Computed values

Crystal  System  Theory  Remark  Binding energy Eb of the zinc 2p3/2 level with respect to the vacuum level of the surface without adsorbates (calibrated to one measured line) [eV]
ZnO(0001) (wurtzite, hydroxylated, 5.6 bridging OH/nm²)  surface Zn atom (bonded to 3 O, and to Cl of the adsorbate; 1.4 Å below the adsorbate-free surface's top heavy atom; Zn-O 1.95 to 1.97 Å, Zn-adsorbate Cl 2.44 Å) beside intact adsorbed HfCl4, coverage 0.92 × 10¹⁴ cm⁻²  HSE06 ΔSCF on r2SCAN+rVV10 geometries  its lab check passed, but had no case like this; the slab has an unscreened polarization field; the slab's own field lowers the top's lines by roughly 0.2 eV against the substrate's; its calibration, in a metal, may not carry over; a bond of the surface opens  1024.90